Simulation summary

Compound; Symmetry; System; Method; Result
K3TaNb2O9; Cm, #8; +3% biaxial strain parallel to (001), zero out-of-plane strain; PBEsol; mean electron effective mass 0.59 m_e
Ge2BiSbTe5; R3m, #160; -; rev-vdW-DF2; volume 31.2 Å³/atom